{"compound": "(100)-oriented Nb2WSi2 surface", "space_group": "P4/mbm", "system": "t_film = 9.8 Å", "method": "WC", "density of electronic states g(E) within roughly 0.2 eV on either side of the Fermi level [states/eV per atom]": 0.547}
{"compound": "Cd4MnS4Se", "space_group": "I-4", "method": "HISS", "magnetization M [μB/atom]": 0.5}
{"compound": "wurtzite-stannite Cu2ZnGeS4", "space_group": "Pmn21", "method": "DD-RSH-CAM", "calculated max. energy gap near EF [eV]": 2.277, "calculated occupied-unoccupied gap [eV]": 2.277, "expt.": "band gap = 2.0 eV (orthorhombic)"}
{"compound": "ZrPd2O6", "space_group": "P-31m", "method": "SevenNet-l3i5 (machine-learned potential)", "VRH shear modulus G [GPa]": 74.77, "Young's modulus E in the Hill approximation [GPa]": 198.0, "C11 [GPa]": 309.4, "C12 [GPa]": 169.9, "C13 [GPa]": 142.7, "C33 [GPa]": 209.6}
{"compound": "Li4IrO5", "space_group": "I4/m", "method": "PBEsol", "enthalpy of formation [eV per atom]": -1.5}
{"compound": "Fe3Co8Ni2", "space_group": "C2/m", "method": "EAM (force field)", "V/N [A^3/atom]": 11}
{"compound": "ordered Ga0.625Al0.375Sb", "space_group": "Amm2", "system": "point defect Si_{Al} (site 2 of 2), 1/6 substitution", "method": "r2SCAN", "lattice parameter a [Å]": 4.369, "unit-cell parameter b [Å]": 17.41, "unit-cell parameter c [Å]": 12.28, "mean dopant-site bond length (CN = 4) [Å]": 2.651, "relative change in volume per atom [%]": 0.387}
{"compound": "(100)-oriented Sr2NbO4 surface", "space_group": "I4/mmm", "system": "t_film = 10.0 Å", "method": "HSEsol", "remark": "doubtful: it includes the strain energy of another functional's geometry", "γ_surf [J/m^2]": 1.0}
{"compound": "Mg3Y3Au2Ga", "space_group": "P-62m", "system": "point defect V_{Y}⁰, 27-atom simulation cell, with respect to the elemental phases", "method": "PBEsol", "formation energy [eV]": 2.7}
{"compound": "TiMoC2", "space_group": "R-3m", "system": "vanadium substituting for Mo, 1/7 substitution", "method": "r2SCAN", "lattice parameter a [Å]": 3.047, "unit-cell parameter c [Å]": 15.10, "mean dopant-site bond length (CN = 6) [Å]": 2.128, "relative change in volume per atom [%]": -0.929}
{"compound": "ordered Al0.5In0.5P0.25As0.25Sb0.5", "space_group": "Amm2", "method": "HSE06", "calculated VBM–CBM gap [eV]": 0.8}
{"compound": "(110)-oriented HfCu2 surface", "space_group": "I4/mmm", "system": "t_film = 4.6 Å", "method": "PET-OMat-S (machine-learned potential)", "γ_surf [J/m^2]": 1.4}